Simulation summary

HSE06 gives a neutral O vacancy (next to 3 Pt) in a sheet of SnPt2O6 (27-atom cell) a calculated largest E_g near the Fermi energy of 2.435 eV and a calculated HOMO-LUMO gap of 2.435 eV.
HSE06 gives a (100) slab of tetragonal ordered Ca₃Ga₀.₅Al₀.₅ [I4/mmm, No. 139] (13.1 Å thick layer) a work function φ of 3.0 eV.
HSE06 predicts that a (110) slab of tetragonal NbV₄W₅ [P4/mmm, No. 123] (6.5 Å thick layer) (remark: doubtful) has a density of states within about 0.2 eV of the Fermi energy of 0.736 states/eV per atom.
SevenNet-l3i5 (machine-learned potential) gives a substitutional bismuth impurity at the lead site (BiPb) in hexagonal PbZnSe₂ [P6₃mc, No. 186] (on 1 of 8 sublattice sites) (remark: doubtful: it includes the strain energy of another functional's geometry) a substitution energy of 0.7 eV.